Simulation summary

Calculations on the (112) surface of Hg2TeI2 in I-42d with r²SCAN+rVV10 yield a surface formation energy of 0.15 J/m2.
Calculations on K₃BI₆ in C2/m, no. 12 with diffusion Monte Carlo on cohesion (with LDA's fixed nodes) yield an E_coh (DMC) of 2.70 eV atom⁻¹.
Calculations on copper metasilicate in Pmma, no. 51 with r²SCAN+U yield a largest site-resolved magnetic moment of 0.74 μB, a net magnetization of 0.00 T and a min(E_non-FM) − EFM of -2 meV per magnetic atom.
Calculations on MnSO₄F in C2/c, no. 15 with r²SCAN+U yield a stabilization energy of the best altermagnetic state over the best non-altermagnetic state of -16.3 meV per magnetic atom.
With r2SCAN meta-GGA, we obtain for Rh(BF4)F2 in P21/m a calculated lowest direct bandgap of 2.16 eV.
Calculations on Cu2CoSbO5 in C2/m with r²SCAN+U+rVV10 yield a ΔEf of -1.08 eV atom⁻¹.
Calculations on boron phosphate in C222₁, no. 20 with r2SCAN meta-GGA yield a calculated E_gap of 7.74 eV.
With PBEsol+DMFT at 600 K with a fixed double counting, paramagnetic, we obtain for MnMoC in P2₁/c, no. 14 (double counting: fixed, bands: pbesol, kelvin: 600) a DMFT-calculated electronic gap of the paramagnet of 0.0 eV, a DMFT long-time local moment along one axis in the paramagnetic state, maximum over sites of 2.23 μB and a maximum DMFT instantaneous local moment √⟨m_z²⟩ of 2.84 μB.
Calculations on MoTiPdO₆ in C2/c, no. 15 with r2SCAN meta-GGA yield a mean atomic volume of 12.9 A^3/atom.
Calculations on CoMn₂Si₃ in Pnma, no. 62 with r2SCAN meta-GGA yield a ρ_calc of 5.61 g/cm^3, a decomposition energy (negative if stable) of 121 meV atom⁻¹, a crystal binding energy relative to isolated atoms of 4.47 eV atom⁻¹ and a N(EF) of 0.42 per eV per atom.
Calculations on InRuCaGe₂ in Pnma, no. 62 with r2SCAN meta-GGA yield a mean atomic volume of 20.7 A^3/atom.
With r²SCAN+rVV10, we obtain for La₂WO₇ in P2₁2₁2₁, no. 19 a mean atomic volume of 12.7 A^3/atom.
With r²SCAN+U, we obtain for AlCuLa₂O₆ in R-3, no. 148 a ρ_calc of 6.82 g/cm^3 and a decomposition energy (negative if stable) of 50 meV atom⁻¹.
With r²SCAN+rVV10, we obtain for HfPtTeSe₆ in P2₁/m, no. 11 a ΔEf of -0.61 eV atom⁻¹.
Calculations on In4WO5 in P4/nmm with r2SCAN meta-GGA yield a mean atomic volume of 17.7 A^3/atom.
With r2SCAN meta-GGA, we obtain for RhRu₃ in I4/mmm, no. 139 a modulus of rigidity of 205 GPa and a Young's modulus of 508 GPa.